First-principles data

Within LDA, HgO in P3221 (+0.75% biaxial strain in the (0001) plane) is found to have a total energy per atom referenced to zero strain of 0.331 meV per atom and a mean biaxial stress (tension positive) of 0.444 GPa.

Within PBEsol, a 2D sheet of WSeTe (+1.5% biaxial strain in its plane) is found to have a total energy per atom referenced to zero strain of 5.804 meV per atom and an average in-plane stress σ2D (+ tensile, − compressive) of 1.850 N/m.

orthorhombic strontium fluoride (+2.4% shear strain between [001] and [010]) was studied in PBE, where its total energy per atom referenced to zero strain equals 0.168 meV per atom and its shear stress equals 0.145 GPa.

Within PET-OMAD-S (machine-learned potential), SrZrPd2Bi2 in R3m (-1% uniaxial strain along [1-100]) is found to have a total energy per atom referenced to zero strain of 0.687 meV per atom and a stress along the uniaxial loading direction (positive for tension) of -0.912 GPa.

W3MoO12 in Amm2 (+1.2% uniaxial strain along [010]) was studied in PBE, where its total energy per atom referenced to zero strain equals 1.265 meV per atom and its stress along the uniaxial loading direction (positive for tension) equals 2.460 GPa.

Co9PtNi2 in P4/mmm (+4.5% biaxial strain in the (001) plane) was studied in PET-OMat-S (machine-learned potential), where its total energy per atom referenced to zero strain equals 26.64 meV per atom and its mean biaxial stress (tension positive) equals 7.756 GPa.

Ba3ZrTi2O9 in Amm2 (-1% uniaxial strain along [100]) was studied in PET-MAD-S 1.6 (machine-learned potential), where its total energy per atom referenced to zero strain equals 1.044 meV per atom and its stress along the uniaxial loading direction (positive for tension) equals -2.401 GPa.

Na2TaNbO6 in R-3 (-2% uniaxial strain along [0001]) was studied in LDA, where its total energy per atom referenced to zero strain equals 3.102 meV per atom and its stress along the uniaxial loading direction (positive for tension) equals -4.321 GPa.

Within PBEsol, scandium monotelluride in P6_3/mmc (+2% uniaxial strain along [0001]) is found to have a total energy per atom referenced to zero strain of 1.434 meV per atom and a stress along the uniaxial loading direction (positive for tension) of 1.039 GPa.

Within rigid-ion Morse (force field), Ba2SnTiO6 in P4/mmm (+3% biaxial strain in the (110) plane) is found to have a total energy per atom referenced to zero strain of 16.92 meV per atom and a mean biaxial stress (tension positive) of 6.407 GPa.

Within PBEsol, ordered Hf0.75Zr0.25O2 in P-42m (-2.4% biaxial strain in the (001) plane) is found to have a total energy per atom referenced to zero strain of 25.37 meV per atom and a mean biaxial stress (tension positive) of -15.65 GPa.

Mg4GeSiO8 in P3m1 (+3% biaxial strain in the (0001) plane) was studied in MACE-MPA-0 (machine-learned potential), where its total energy per atom referenced to zero strain equals 11.85 meV per atom and its mean biaxial stress (tension positive) equals 5.407 GPa.